- TaNbTe$_{6}$ (Amm2, No. 38), spin-orbit: if heavy: Eliashberg theory (on r2SCAN's linear response, with PBEsol's spin-orbit correction) coherence length ξ of the defect-free superconductor from r2SCAN, with any correction for spin-orbit interaction 502 nm, λ × mean-squared phonon energy 94 meV²
- TaWB$_{2}$ (Pmc2$_{1}$, No. 26), spin-orbit: if heavy: Eliashberg theory (on r2SCAN's linear response, with PBEsol's spin-orbit correction) coherence length ξ of the defect-free superconductor from r2SCAN, with any correction for spin-orbit interaction 73 nm, relative spread of the superconducting gap over the Fermi surface (r2SCAN, with any SOC correction) 32 %, λ⟨ω²⟩ (r2SCAN, with any SOC correction) 865 meV²